galena (PbS) in Fm-3m, (001) facet, film thickness 18.0 Å / DFT (PBEsol) / E_vac − E_VBM 4.40 eV; vs experimental value: PbS (Fm-3m): ionisation energy = 5 eV (photoemission threshold)
ReMoS4 in Pmma, 2D sheet, 2 layers thick / PBE+D3(BJ) / nearest-neighbor distance averaged over all atoms 2.388 Å / thickness t measured between outermost atomic centres 9.340 Å / mean interlayer distance 6.045 Å
Nb2Hf3C2N3 in Imm2 / DFT (PBE) (remark: doubtful: it includes the strain energy of another functional's geometry) / ΔEf -1.21 eV atom⁻¹
Al6CoNi2 in P-31m / DFT (PBE) (remark: doubtful: it includes the strain energy of another functional's geometry) / ΔEf -0.25 eV atom⁻¹